First-principles data

Crystal	Space group	System	Theory	Result
LuB2C2	P4/mbm	spin-orbit: if heavy	Eliashberg theory (on r2SCAN's linear response, with PBEsol's spin-orbit correction)	clean-limit coherence length (r2SCAN, with any SOC correction) 159 nm; r2SCAN Fermi-surface spread of the superconducting gap Δk, including any spin-orbit correction 32 %; λep⟨(ħω)²⟩ in r²SCAN, including any correction for spin–orbit coupling 1477 meV²
Sn2Mg6Sb	P-3m1	spin-orbit: if heavy	Eliashberg theory (on r2SCAN's linear response, with PBEsol's spin-orbit correction)	clean-limit coherence length (r2SCAN, with any SOC correction) 4980 nm; λep⟨(ħω)²⟩ in r²SCAN, including any correction for spin–orbit coupling 92 meV²
Pd3Te2	Cmcm	-	Eliashberg theory (on r2SCAN's linear response, with PBEsol's spin-orbit correction)	clean-limit coherence length (r2SCAN, with any SOC correction) 130 nm; λep⟨(ħω)²⟩ in r²SCAN, including any correction for spin–orbit coupling 82 meV²; ω_log 8.7 meV
PaTh3C4	Fmm2	spin-orbit: if heavy	Eliashberg theory (on r2SCAN's linear response, with PBEsol's spin-orbit correction)	clean-limit coherence length (r2SCAN, with any SOC correction) 88 nm; r2SCAN Fermi-surface spread of the superconducting gap Δk, including any spin-orbit correction 33 %; λep⟨(ħω)²⟩ in r²SCAN, including any correction for spin–orbit coupling 644 meV²
Sc5Te4Se	I4/mmm	spin-orbit: if heavy	Eliashberg theory (on r2SCAN's linear response, with PBEsol's spin-orbit correction)	clean-limit coherence length (r2SCAN, with any SOC correction) 154 nm; r2SCAN Fermi-surface spread of the superconducting gap Δk, including any spin-orbit correction 105 %; λep⟨(ħω)²⟩ in r²SCAN, including any correction for spin–orbit coupling 127 meV²
Hg2Mg	I4/mmm	spin-orbit: if heavy	Eliashberg theory (on r2SCAN's linear response, with PBEsol's spin-orbit correction)	clean-limit coherence length (r2SCAN, with any SOC correction) 839 nm; λep⟨(ħω)²⟩ in r²SCAN, including any correction for spin–orbit coupling 52 meV²
1T-SiTe2	-	-	Eliashberg theory (on r2SCAN's linear response, with PBEsol's spin-orbit correction)	clean-limit coherence length (r2SCAN, with any SOC correction) 91 nm; λep⟨(ħω)²⟩ in r²SCAN, including any correction for spin–orbit coupling 220 meV²; ω_log (r2SCAN, with any SOC correction) 10.3 meV
Hf4N5	I4/m	spin-orbit: if heavy	Eliashberg theory (on r2SCAN's linear response, with PBEsol's spin-orbit correction)	clean-limit coherence length (r2SCAN, with any SOC correction) 66 nm; r2SCAN Fermi-surface spread of the superconducting gap Δk, including any spin-orbit correction 108 %; λep⟨(ħω)²⟩ in r²SCAN, including any correction for spin–orbit coupling 1002 meV²
CaYOsIr3	R3m	spin-orbit: if heavy	Eliashberg theory (on r2SCAN's linear response, with PBEsol's spin-orbit correction)	clean-limit coherence length (r2SCAN, with any SOC correction) 27 nm; r2SCAN Fermi-surface spread of the superconducting gap Δk, including any spin-orbit correction 63 %; λep⟨(ħω)²⟩ in r²SCAN, including any correction for spin–orbit coupling 138 meV²
TiHfN2	P4/mmm	-	Eliashberg theory (on r2SCAN's linear response, with PBEsol's spin-orbit correction)	clean-limit coherence length (r2SCAN, with any SOC correction) 30 nm; λep⟨(ħω)²⟩ in r²SCAN, including any correction for spin–orbit coupling 1096 meV²; ω_log 22.8 meV
MoCoTe4	P3m1	spin-orbit: if heavy	Eliashberg theory (on r2SCAN's linear response, with PBEsol's spin-orbit correction)	clean-limit coherence length (r2SCAN, with any SOC correction) 91 nm; r2SCAN Fermi-surface spread of the superconducting gap Δk, including any spin-orbit correction 4 %; λep⟨(ħω)²⟩ in r²SCAN, including any correction for spin–orbit coupling 133 meV²
Tl2Pd3S2	R-3m	spin-orbit: if heavy	Eliashberg theory (on r2SCAN's linear response, with PBEsol's spin-orbit correction)	clean-limit coherence length (r2SCAN, with any SOC correction) 1314 nm; λ⟨ω²⟩ 94 meV²